DFT results

With r2SCAN meta-GGA, we obtain for substitutional oxygen on the phosphorus site paired with substitutional oxygen on the phosphorus site in gallium phosphide (defect charge of -2) (remark: such values missed their lab check, which had only other elements; one k-point can split like atoms by about 0.3 eV) an initial-state P 2p BE shift vs. pristine bulk (one atom, 3.5 Å from defect center) of -0.78 eV, an initial-state chemical shift of the gallium 2p binding energy, referenced to the perfect host, for the atom with the 3rd highest value among 3 distinct kinds located 3.9 Å from the centre of the defect of -0.68 eV, an initial-state Ga 2p core-level binding energy shift relative to the pristine crystal for an atom 3.9 Å from the defect center (2nd highest value among 3 inequivalent site types at that distance) of -0.46 eV, an initial-state Ga 2p ΔBE referenced to the defect-free host (1 atom, distance to defect center 3.9 Å, algebraic maximum over 3 nonequivalent sites at that distance) of -0.03 eV, an initial-state P 2p BE shift vs. pristine bulk (one atom, 4.0 Å from defect center) of -0.66 eV and an initial-state Ga 2p BE shift vs. pristine bulk (one atom, 4.0 Å from defect center) of -0.76 eV.